First-principles data

Calculations on chalcopyrite InGaP₂(110) with r²SCAN+rVV10 yield an IP of 5.50 eV.

Calculations on Ca₅Ta₄O₁₅(0001) (P3̄c1) with r2SCAN yield an IP of 5.91 eV.

Calculations on the (001) face of Ba₅Nb₂O₉(O₂) (C2/c) with r²SCAN+rVV10 yield an IP of 2.85 eV.

With r²SCAN+rVV10, we obtain for CdBeS₂(100) (Pna2₁) an IP of 6.45 eV.

Calculations on Ag₂HgSiS₄(110) (Pmn2₁) with r²SCAN+rVV10 yield an IP of 5.70 eV.

With r²SCAN+rVV10, we obtain for the (101) surface of Ca3Ga2O6 (I4/mmm) an IP of 5.42 eV.

Calculations on the (010) surface of ZnBeGe2N4 (Pc) with r2SCAN yield an IP of 5.65 eV.

Calculations on GeAsSe(100) (C2/m) with r²SCAN+rVV10 yield an IP of 4.96 eV.

Calculations on PbZrO₄(001) (I4₁/a) with r2SCAN yield an IP of 7.45 eV.

With r2SCAN, we obtain for hafnium(IV) silicate(100) (I4₁/amd) an IP of 7.79 eV.

Calculations on the (100) face of argyrodite (Ag₈GeS₆) with r2SCAN yield an IP of 5.54 eV.

Calculations on RbAgHfSe₃(101̄) (P2₁/m) with r²SCAN+rVV10 yield an IP of 2.03 eV.

Calculations on Al₂SeO₆(100) (P4₂/mnm) with r2SCAN yield an IP of 8.30 eV.

With r2SCAN, we obtain for the (10-2) surface of BaZnGaF7 (P21/c) an IP of 8.76 eV.

Calculations on Cu(NH₃)Cl(110) (I2₁3) with r²SCAN+rVV10 yield an IP of 4.44 eV.

With r2SCAN, we obtain for K₂LiVO₄(110) (C2/m) an IP of 5.13 eV.

Calculations on YInTe₃(010) (Cmc2₁) with r²SCAN+rVV10 yield an IP of 5.81 eV.

With r²SCAN+rVV10, we obtain for the (100) surface of Li2GeTe3 (Cmc21) an IP of 5.37 eV.

Calculations on the (0001) surface of GaSiTe3 (P-31m) with r²SCAN+rVV10 yield an IP of 5.35 eV.

With r2SCAN, we obtain for the (110) surface of chalcopyrite AgGaS2 (I-42d) an IP of 6.25 eV.

With r2SCAN, we obtain for samarium monoaluminate(121) (Pnma) (remark: 4f levels left out) an IP of 6.68 eV.

Calculations on Sr₆CdZr(BO₃)₆(32̄1̄2) (R3̄) with r2SCAN yield an IP of 5.90 eV.

With r²SCAN+rVV10, we obtain for the (11-20) surface of Zn4SeS3 (R3m) an IP of 6.16 eV.

Calculations on the (100) surface of Ag2MoO4 (Fd-3m) with r2SCAN yield an IP of 6.30 eV.

Calculations on Zn₃BeS₄(112̄0) (R3m) with r²SCAN+rVV10 yield an IP of 6.39 eV.

Calculations on AgHg₂InTe₄(001) (I4̄2m) with r2SCAN yield an IP of 5.26 eV.

Calculations on CuScSe₂(001) (C2/m) with r2SCAN yield an IP of 4.84 eV.

Calculations on K₂Sn₂S₅(110) (C2/c) with r²SCAN+rVV10 yield an IP of 5.38 eV.

Calculations on CdZnSeS(112̄0) (R3m) with r2SCAN yield an IP of 5.83 eV.

Calculations on potassium scandium double molybdate(0001) (P3̄m1) with r²SCAN+rVV10 yield an IP of 6.99 eV.

Calculations on PdGeS(010) (Pca2₁) with r2SCAN yield an IP of 5.79 eV.

Calculations on Ba₃AlP₃(001) (Cmce) with r²SCAN+rVV10 yield an IP of 2.80 eV.